DFT results

Task: estimate the r²SCAN on r²SCAN+rVV10 geometries result for the reaction Si-CH3 + HF → Si-F + CH4 of one molecule with one Si-CH3 bond in porous organosilicate glass (SiCOH) with two methyl groups to three Si (modelled as Si27C18O45H54) (mean over 3 typical bonds) (remark: the same calculation in r2SCAN+rVV10 missed its lab check on reaction energies; the glass is a bond-switching model).
Answer: E(reacted glass) + E(gas-phase by-product) − E(pristine glass) − E(gas-phase reactant) -1.63 eV

Q: What does detailed balance with unit sticking on rev-vdW-DF2 give for atomic Cl adsorbed on Ni-terminated δ-Ni2Si(100) (axes b < a < c) (remark: this method missed its lab check on binding energies)?
A: The log₁₀ of the desorption rate coefficient in s⁻¹ at 200 °C is -23.2, the log₁₀ of the desorption rate coefficient in s⁻¹ at 300 °C is -16.6 and the log₁₀ of the desorption rate coefficient in s⁻¹ at 400 °C is -12.0.

Q: What does transition-state theory on r²SCAN+rVV10 (no better than guessing on published processes) give for the initial uptake of Mo(C6H6)2 after the inhibitor bis(dimethylamino)dimethylsilane (100 Pa; a layer with a one-molecule gap in each cell wherever it stays) on bare TiN(100) versus amorphous SiO2 with 4.1 OH per nm² (precursor at 10 Pa) (remark: this method missed its lab check on sticking probabilities; first steps on ideal surfaces, not a film's selectivity; one patch of a glass that a learned potential made; the limits are for a further step that takes 1 s or no time; the slab has a lower form; this approach missed its lab check on selectivity; uptake on SiO2 is rough; uptake on TiN(100) is rough)?
A: The lower limit of the base-10 logarithm of the rate of uptake on TiN(100) relative to that on SiO2 at 350 °C is 8.7 and the upper end of the estimated range of log10 of the TiN(100)-to-SiO2 uptake rate ratio at 350 °C is 9.9.

Q: What does HSE06 ΔSCF on r²SCAN+rVV10 geometries give for a C atom (in C3H8AlO2; bonded to H, O and 2 C) of the adsorbed product of the step O-AlMe(OiPr)* + H2O → O-Al(OH)(OiPr)* + CH4 (earlier: AlMe2(OiPr) monomer binds at O-H and loses Me as CH4) on α-cristobalite SiO2(101) with 4.9 single silanols per nm² (coverage 0.61 per nm²) (remark: not checked against measurements; the product may have lower forms)?
A: The C 1s binding energy shift relative to C bonded to H, O and 2 C in gas-phase AlMe2(OiPr) is -0.17 eV.

Task: estimate the B2GP-PLYP-D3(BJ)//ωB97X-D3(BJ) result for the gas-phase dissociative electron attachment e⁻ + MoCl4(NEt2) → MoCl3(NEt2) + Cl⁻ (remark: not checked against measurements).
Answer: thermochemical threshold at 0 K -1.01 eV

Q: What does r²SCAN+rVV10 give for the reaction Ge-H* + BCl3 → Ge-BCl2* + HCl (ligand exchange on a hydrogen-ended surface) on 2×1-reconstructed Ge(100) with each dimer atom terminated by one H (1.28 nm² surface cell) (remark: not checked against measurements)?
A: The ΔE_ads before reaction (negative if bound) is -0.29 eV, the overall reaction energy, from separated reactants to separated products is 0.51 eV, the reaction energy to the adsorbed product state, referenced to the separated reactants, before desorption is 0.30 eV and the E_des (product) is 0.21 eV.

Task: estimate the DFT-r2SCAN result for a Zn atom (bonded to 5 O; 3.91 Å from the defect) at interstitial H (charge -1; as H on metal; nearest metals Zn at 1.6 Å, In at 1.9 Å, Zn at 2.6 Å, Ga at 3.0 Å and In at 3.3 Å) in non-crystalline InGaZnO4 (remark: such values missed their lab check; a learned potential made the glass; usually not the lowest form at this charge).
Answer: ⁶⁷Zn NQCC (C_Q) 23.3 MHz and EFG asymmetry parameter η 0.75

Task: estimate the harmonic transition-state theory on optB88-vdW//rev-vdW-DF2 result for the reaction SiN(CH3)2* → N(CH3)2* + Si* on Si-terminated C54-TiSi2(111) (remark: the same calculation in rev-vdW-DF2 missed its lab check on barriers; the surface itself rearranges).
Answer: log10 of the forward rate coefficient in s⁻¹ at 200 °C 8.1, log10 of the forward rate coefficient in s⁻¹ at 300 °C 8.8, log10 of the forward rate coefficient in s⁻¹ at 400 °C 9.3 and log10 of the site-normalized backward rate constant in s⁻¹ at unit coverages, 300 °C 8.5

Task: estimate the DFT-HSE06 result for an O interstitial in monoclinic zirconia (P2_1/c, No. 14) (lowest-energy configuration for each charge state) (remark: not checked against measurements).
Answer: lowest principal value of the elastic dipole tensor for q = -2, EF = E_VBM (positive = expansive) -3.1 eV, intermediate principal value of the elastic dipole tensor (positive = expansive) for charge state -2, Fermi level at the VBM 2.4 eV and most positive principal value of the elastic dipole tensor for charge state -2, Fermi level pinned at the VBM (positive for an expansive defect) 8.4 eV

Task: estimate the a collision-limit estimate on ωB97M(2)//PBE0-D3(BJ) result for the gas-phase reaction GaF(OH)2 → GaF(OH) + OH (remark: not checked against measurements).
Answer: log10(k∞,max/s⁻¹) at 200 °C -28.3, log10(k∞,max/s⁻¹) at 300 °C -20.2 and log10(k∞,max/s⁻¹) at 400 °C -14.5

Q: What does DD-PBE0 on HSE06 geometries give for interstitial H complexed with a B dopant on a Ge site in zinc-blende Si0.5Ge0.5 (F-43m, No. 216) (ordered alloy phase, charge state q = -1, electron spin 1/2, C_3v-like geometry) (remark: this charge is never the stable one; probably depends on the cell's size)?
A: The total boron spin population is 0.09 electrons, the total germanium spin population is 0.24 electrons, the total hydrogen spin population is 0.06 electrons and the total silicon spin population is 0.61 electrons.

Task: estimate the DFT-r2SCAN result for an In atom (bonded to 5 O at 2.08 to 2.27 Å) (the higher in coupling of 2 such) in amorphous In2O3 (defect-free, quenched sample 2) (remark: such values missed their lab check, which had only other elements; a learned potential made the glass).
Answer: ¹¹⁵In NQCC (C_Q) 170 MHz and EFG asymmetry parameter η 0.49

Task: estimate the B2GP-PLYP-D3(BJ)//ωB97X-D3(BJ) result for the gas-phase dissociative ionization e⁻ + TaCl4(OEt) → TaCl3(OEt)⁺ + Cl + 2 e⁻ (remark: not checked against measurements).
Answer: thermochemical threshold at 0 K 10.19 eV

Q: What does B3LYP-D4/C-PCM with no outer waters give for VO2F3²⁻ (aq) (five-coordinate TBP, S = 0)?
A: The minimum V–F bond length is 1.891 Å, the longest bonded V–F distance is 1.912 Å and the V–oxo bond length is 1.634 Å.

Task: estimate the RPBE//rev-vdW-DF2 result for Rh(C2H5)(CO)2 on Al/Rh-terminated RhAl(110) (remark: the same calculation in rev-vdW-DF2 missed its lab check).
Answer: formation energy w.r.t. Rh(s) + CH4(g) + H2O(g) + H2(g) 4.98 eV

Task: estimate the rev-vdW-DF2//r²SCAN+rVV10 result for HCOOH adsorbed on hydroxylated hexagonal La2O3(0001) with 10.0 OH per nm² (coverage 0.83 per nm², reacted: split into CHO2 (on La) and H (on O), 1 O-H bond opened) (remark: not checked against measurements; one of several forms of this termination; the surface is metastable, as it has a lower form; other products may be lower).
Answer: reactive adsorption energy E_ads vs. gas-phase adsorbate (more negative = stronger binding) -1.68 eV

Task: estimate the DD-r²SCAN result for a Re dopant on a Hf site in monoclinic hafnium oxide (P2_1/c, No. 14) (N↑ − N↓ equivalent to 0 μB at q = -3 and 1 μB at q = -4, higher-lying local minimum at q = -3) (remark: one charge is never the lowest (negative U); a lower electronic state was found; such values missed their lab check).
Answer: ΔE_rel at q = -3, initial geometry q = -4 1.03 eV, dimensionless Huang–Rhys coupling constant S for the defect relaxing in charge state -3 from its charge -4 geometry 27, effective mode energy in charge state -3, one-dimensional -3/-4 configuration coordinate 31 meV, ΔE_rel at q = -4, initial geometry q = -3 1.06 eV, dimensionless Huang–Rhys coupling constant S for the defect relaxing in charge state -4 from its charge -3 geometry 28 and effective mode energy in charge state -4, one-dimensional -3/-4 configuration coordinate 32 meV

Task: estimate the DFT-r2SCAN result for Y on Zr's site in a stack of monoclinic ZrO2(010) between TiN(001) electrodes with 5.5 more O per nm² (2.9 Å from the electrode's outer plane at interface 1, at a site bonded to 7 O, 9.2×10¹³ per cm²) (remark: one site in one model; only its sign was checked against measurements).
Answer: electron Schottky barrier shift (positive if the effective work function rises) 0.12 eV

Task: estimate the rev-vdW-DF2 result for an ordered monolayer of the thiol C2H6S (R-SH → RS* + ½ H2, R = ethyl) on bare (100) surface of TiN (1-molecule cell, 3.74 molecules/nm²) (remark: not checked against measurements).
Answer: grafting energy per molecule from the vapour onto the ungrafted surface (favourable when negative) -1.24 eV, area-normalized reaction energy with respect to the uncoated substrate and the vapor (negative values favorable) -4.6 eV/nm² and work function of the bare surface 3.20 eV

Q: What does PBE0-D3(BJ)//ωB97X-D3(BJ) give for electron-impact ion-pair formation from gas-phase Au(NH3) giving NH3⁺ + Au⁻ (remark: not checked against measurements)?
A: The thermochemical threshold at 0 K is 8.50 eV.

Task: estimate the DFT (LDA) result for wurtzite AlN co-doped with Zn (16.7% of cation sites) and Zr (16.7% of cation sites) ((0001) film, biaxial strain ε = +2%, one Al32Zn8Zr8N48 quasirandom cell, no domain walls) (remark: the same calculation in r2SCAN+rVV10 missed its lab check).
Answer: substrate-clamped piezoelectric constant d33,f in the out-of-plane direction 13.72 pm/V

Task: estimate the transition-state theory on r²SCAN+rVV10 result for the reaction NH2* + H* → NH3(g) (recombinative desorption) at an adatom and the nearest rest atom (N-H and Ga-NH2) on 2×2-reconstructed GaN(0001) with N adatoms and H termination outside the reaction site (1.05 nm² surface cell) (remark: this method missed its lab check on barriers; the products lie above the transition state).
Answer: log10 of the rate coefficient for crossing the barrier, in s⁻¹, at 700 °C 3.3, log10 of the rate coefficient for crossing the barrier, in s⁻¹, at 900 °C 4.8 and log10 of the rate coefficient for crossing the barrier, in s⁻¹, at 1100 °C 5.9

Task: estimate the PBEsol + Boltzmann transport with a constant relaxation time result for ScRh6P4 (P-6, No. 174) (at the r2SCAN equilibrium geometry) (remark: the same calculation in r2SCAN missed its lab check on Hall coefficients for a constant mean free path; so anisotropic that a polycrystal's value can lie far from the mean).
Answer: low-field Hall coefficient R0 for H ∥ a at T = 295 K -9.00 ×10⁻¹⁰ m³/C, ordinary part of the weak-field Hall coefficient at 295 K for H//c (RH < 0 if electron-like) -5.38 ×10⁻¹⁰ m³/C and low-field ordinary Hall constant at 295 K, averaged over field directions (positive if hole-like) -7.79 ×10⁻¹⁰ m³/C

Q: What does B3LYP-D4/C-PCM with 12 explicit outer waters give for aqueous-phase [SnF2(OH)3(H2O)]− (S = 0 state in an octahedral environment)?
A: The mean Sn–F bond distance is 2.056 Å, the average Sn–O distance to the hydroxo ligands is 2.037 Å, the mean Sn–O(aqua) distance is 2.196 Å, the number of solute–H···OH₂ hydrogen bonds to the outer waters is 5 and the number of H-bonds accepted by the solute from the outer waters is 8.